{"compound": "thermally driven ALD of Ni2Al3 on (10-11)-oriented, Al-terminated Ni2Al3 with the pulse sequence [Ni(acac)2] → Al(C2H5)3", "system": "doses: 10 Pa for 2 s then 100 Pa for 10 s, with 5 s purges, acac: acetylacetonate", "method": "a mean-field microkinetic model on RPBE//rev-vdW-DF2 (worse than guessing on published processes)", "remark": "this model missed its lab check; the precursor already loosens a ligand as it lands; the model has no sink for the precursor's carbon, so any that stays limits growth; no growth of Ni2Al3, with solid C favoured; that may be false, as this functional puts deposition too far uphill; the co-reactant alone keeps depositing its own metal; not yet steady", "net growth per cycle (GPC) of Al at 400 °C [atoms/nm²]": 0.00, "net growth per cycle (GPC) of Ni at 400 °C [atoms/nm²]": 0.00}
{"compound": "thermal ALD of CuAl2 on Al/Cu-terminated θ-CuAl2(101) from Cu(P(CH3)3)(acac), then Al(C2H5)3", "system": "doses: 10 Pa for 2 s then 100 Pa for 10 s, with 5 s purges, acac: acetylacetonate", "method": "a mean-field microkinetic model on rev-vdW-DF2 (worse than guessing on published processes)", "remark": "this model missed its lab check; growth from the precursor alone may be false; the precursor already loosens a ligand as it lands; the model has no sink for the precursor's carbon, so any that stays limits growth; saturation is unsure, as dense layers rebuild the surface; no growth of CuAl2, with solid C favoured; that may be false, as this functional puts deposition too far uphill; the co-reactant alone keeps depositing its own metal", "net growth per cycle (GPC) of Al at 200 °C [atoms/nm²]": 0.00, "net growth per cycle (GPC) of Cu at 200 °C [atoms/nm²]": 0.00}
{"compound": "thermal ALD of ZrAl3 on Al-terminated D023-ZrAl3(110) from ZrCpCl3, then AlCl3, then H2", "system": "doses: 10 Pa for 2 s then 100 Pa for 10 s then 100 Pa for 10 s, with 5 s purges", "method": "a mean-field microkinetic model on RPBE//rev-vdW-DF2 (worse than guessing on published processes)", "remark": "this model missed its lab check; the model has no sink for the precursor's carbon, so any that stays limits growth; no growth of ZrAl3; that may be false, as this functional puts deposition too far uphill; not yet steady", "net growth per cycle (GPC) of Al at 200 °C [atoms/nm²]": -0.032, "net growth per cycle (GPC) of Zr at 200 °C [atoms/nm²]": -0.0096}
{"compound": "RuAl-on-RuAl(110) ALD (thermal, Al/Ru-terminated starting surface, Ru(CO)5 → Al(CH3CH(CH2)CH3)3)", "system": "doses: 10 Pa for 2 s then 100 Pa for 10 s, with 5 s purges", "method": "a mean-field microkinetic model on r²SCAN+rVV10//rev-vdW-DF2 (worse than guessing on published processes)", "remark": "this model missed its lab check; growth from the precursor alone may be false; the model has no sink for the precursor's carbon, so any that stays limits growth; the slab's lower magnetic state isn't used; unlimited, CVD-like growth from an endless supply of gas, off the film's composition, with solid Al2O3 favoured", "net growth per cycle (GPC) of Al at 200 °C [atoms/nm²]": 13, "net growth per cycle (GPC) of Ru at 200 °C [atoms/nm²]": 3.2}
{"compound": "thermal ALD of CuAl on Al/Cu-terminated η2-CuAl(001) (axes b < c < a) from [Cu(Me-amd)]2, then Al(CH3)2Cl, then H2", "system": "doses: 10 Pa for 2 s then 100 Pa for 10 s then 100 Pa for 10 s, with 5 s purges, Me-amd: N,N'-dimethylacetamidinate", "method": "a mean-field microkinetic model on r²SCAN+rVV10//rev-vdW-DF2 (worse than guessing on published processes)", "remark": "this model missed its lab check; growth from the precursor alone may be false; the precursor already loosens a ligand as it lands; the model has no sink for the precursor's carbon, so any that stays limits growth; saturation is unsure, as dense layers rebuild the surface; self-limited growth, off the film's composition, with solid C favoured", "net growth per cycle (GPC) of Al at 200 °C [atoms/nm²]": 0.15, "net growth per cycle (GPC) of Cu at 200 °C [atoms/nm²]": 3.7}